Compound; Functional; Remark; Result
amorphous aluminum zirconium silicon magnesium oxide (Al₀.₅₂Zr₀.₂Si₀.₁₉Mg₀.₀₉O₁.₆₅); r2SCAN+rVV10; a learned potential made the glass; "density ρ 3.520 g/cm3; Young's modulus E 123 GPa; ⟨CN_cation⟩ 4.80; mean bond distance 1.879 Å; energy of formation ΔEf -3.24 eV per atom"
amorphous ITO (Sn:In = 77:23); r2SCAN+rVV10; a learned potential made the glass; "density ρ 6.574 g/cm3; Young's modulus E 121 GPa; ⟨CN_cation⟩ 5.87; mean bond distance 2.092 Å; energy of formation ΔEf -1.74 eV per atom"
amorphous Zr63Al27Hf10 oxide; r2SCAN+rVV10; a learned potential made the glass; "density ρ 5.497 g/cm3; Young's modulus E 137 GPa; ⟨CN_cation⟩ 6.03; mean bond distance 2.063 Å; energy of formation ΔEf -3.56 eV per atom"
amorphous indium tin tungsten oxide (In₀.₄₈Sn₀.₃₃W₀.₁₉O₁.₉₅); r2SCAN+rVV10; a learned potential made the glass; "density ρ 6.889 g/cm3; Young's modulus E 96.4 GPa; ⟨CN_cation⟩ 5.83; mean bond distance 2.080 Å; energy of formation ΔEf -1.89 eV per atom"
amorphous titanium tantalum hafnium silicon oxide (Ti₀.₄₂Ta₀.₂₈Hf₀.₂Si₀.₁O₂.₁₄); r2SCAN+rVV10; a learned potential made the glass; "density ρ 6.070 g/cm3; Young's modulus E 106 GPa; ⟨CN_cation⟩ 5.54; mean bond distance 1.957 Å; energy of formation ΔEf -3.25 eV per atom"
amorphous silicon yttrium aluminum oxide (Si₀.₄₆Y₀.₃₄Al₀.₂O₁.₇₃); a learned potential; -; "density ρ 3.425 g/cm3; atomic density (N) 73.86 atoms/nm³; ⟨CN_cation⟩ 4.938"
amorphous indium magnesium tin oxide (In₀.₆₄Mg₀.₂₂Sn₀.₁₄O₁.₄₆); r2SCAN+rVV10; a learned potential made the glass; "density ρ 6.160 g/cm3; Young's modulus E 115 GPa; ⟨CN_cation⟩ 5.45; mean bond distance 2.121 Å; energy of formation ΔEf -1.98 eV per atom"
amorphous silicon magnesium lanthanum oxide (Si₀.₆₆Mg₀.₂₆La₀.₀₈O₁.₇); r2SCAN+rVV10; a learned potential made the glass; "density ρ 2.922 g/cm3; Young's modulus E 79.2 GPa; ⟨CN_cation⟩ 4.44; mean bond distance 1.853 Å; energy of formation ΔEf -3.05 eV per atom"